Simulation summary

## orthorhombic MoGaAl [Cmcm, no. 63]
r²SCAN+rVV10 results
G: 105 GPa
Young's modulus of elasticity: 260 GPa

## orthorhombic B$_{4}$As$_{3}$P [Pmn2$_{1}$, no. 31]
r²SCAN results
G: 147 GPa
Young's modulus of elasticity: 332 GPa

## ThCr2Si2-type NdCo2Si2
r²SCAN results
G: 98 GPa
Young's modulus of elasticity: 238 GPa

## Ho2MgTe4 [Fd-3m]
r²SCAN results
G: 16 GPa
Young's modulus of elasticity: 42 GPa

## hexagonal CaCu$_{3}$Al$_{2}$ [P6/mmm, no. 191]
r²SCAN results
G: 48 GPa
Young's modulus of elasticity: 124 GPa

## rhombohedral Zr$_{3}$InC$_{2}$Sb [R3m, no. 160]
GGA-PBEsol results
G: 74 GPa
Young's modulus of elasticity: 186 GPa

## orthorhombic LiGaTe$_{2}$ [Pna2$_{1}$, no. 33]
r²SCAN results
G: 14 GPa
Young's modulus of elasticity: 37 GPa

## cubic Bi$_{2}$ZnS$_{4}$ [Fd$\bar{3}$m, no. 227]
r²SCAN results
G: 25 GPa
Young's modulus of elasticity: 66 GPa

## hexagonal Zr$_{16}$PbC$_{8}$Te$_{7}$ [P$\bar{6}$m2, no. 187]
r²SCAN results
G: 90 GPa
Young's modulus of elasticity: 223 GPa

## Hg2Ta2O7 [C2/c]
r²SCAN results
G: 79 GPa
Young's modulus of elasticity: 205 GPa

## monoclinic Hf$_{6}$N$_{5}$ [C2/m, no. 12]
r²SCAN results
G: 136 GPa
Young's modulus of elasticity: 344 GPa

## rhombohedral CsHf$_{8}$N$_{10}$ [R$\bar{3}$m, no. 166]
r²SCAN+rVV10 results
G: 53 GPa
Young's modulus of elasticity: 140 GPa

## fergusonite YNbO$_{4}$
GGA-PBEsol results
G: 67 GPa
Young's modulus of elasticity: 176 GPa

## tetragonal Li$_{3}$NbS$_{4}$ [I4$_{1}$/amd, no. 141]
r²SCAN+rVV10 results
G: 31 GPa
Young's modulus of elasticity: 77 GPa

## orthorhombic Ti$_{5}$SiSb$_{3}$ [Cmcm, no. 63]
r²SCAN results
G: 56 GPa
Young's modulus of elasticity: 145 GPa

## CaVO2 [I41/amd]
r²SCAN+U results
G: 91 GPa
Young's modulus of elasticity: 227 GPa